Crystal, Space group, Functional, Result
indium zirconium selenide (InZrSe₂), P-3m1, r2SCAN+rVV10, resistivity times mean free path along worst axis 38.7 ×10⁻¹⁶ Ω m²
La₄SnAs₂Se, P2/m, r2SCAN+rVV10, mean interband ε2 from 800 to 2500 nm 15
C₁₈H₁₂CuN₂O₂, P2₁/c, r2SCAN+rVV10, magnetisation 0.036 T
C₈H₁₈Cu₂I₂N₂, P2₁/c, r2SCAN+rVV10, electron density of states mass 1.9 m_e; effective density of conduction states at 300 K 6.3e+19 per cm³; distance to the next conduction band 0.23 eV; hole mass 10 m_e; hole density of states mass 14 m_e; effective density of valence states at 300 K 1.3e+21 per cm³
yttrium aluminum garnet (Y₃Al₅O₁₂), -, r²SCAN, electron density of states mass 1.1 m_e; effective density of conduction states at 300 K 2.9e+19 per cm³; distance to the next conduction band 0.24 eV; hole mass 3.5 m_e; hole density of states mass 5.4 m_e; effective density of valence states at 300 K 3.2e+20 per cm³
lanthanum platinum gallium phosphide (La₂Pt₄Ga₃P), P-4m2, r²SCAN, plasma frequency 3.95 eV; rms Fermi velocity 4.56 ×10⁵ m/s; resistivity times mean free path 15.2 ×10⁻¹⁶ Ω m²; lowest plasma frequency 1.66 eV; highest plasma frequency 4.69 eV; resistivity times mean free path along best axis 10.8 ×10⁻¹⁶ Ω m²
niobium tungsten selenide (Nb₃WSe₈), Cm, HSE, computed band gap 0.2 eV
FrGdCdTe3, Cmcm, r2SCAN+rVV10 shifted to the HSE06 gap, refractive index at 589 nm (along a) 2.89; refractive index at 589 nm (along b) 2.65; refractive index at 589 nm (along c) 2.89
hafnium nickel copper phosphide (Hf₄NiCuP₂), Pm, r²SCAN, elastic constant (C46) 12.6 GPa
CaGeO₃ perovskite, Pnma, HSE, computed band gap 3.9 eV
Sc₃Pt₂ intermetallic, R-3, r²SCAN, interband ε2 (0.5 eV) 91; interband ε2 (0.75 eV) 54; interband ε2 (1 eV) 40; interband ε2 (1.25 eV) 29; interband ε2 (1.5 eV) 24; interband ε2 (2 eV) 16
calcium mercury antimonide (Ca₄Hg₃Sb), I4/mmm, r²SCAN, interband ε2 (0.5 eV) 50; interband ε2 (0.75 eV) 44; interband ε2 (1 eV) 30; interband ε2 (1.25 eV) 17; interband ε2 (1.5 eV) 21; interband ε2 (2 eV) 13